| Crystal | Space group | System | Functional | Result |
|---|---|---|---|---|
| orthorhombic IrMnZr | Imma | - | r²SCAN | ΔE_f -0.71 eV atom⁻¹ |
| orthorhombic ordered In0.5Al0.5N | Pna2_1 | (120) surface plane | r2SCAN+rVV10 | surface energy γ 2.08 J m-2 |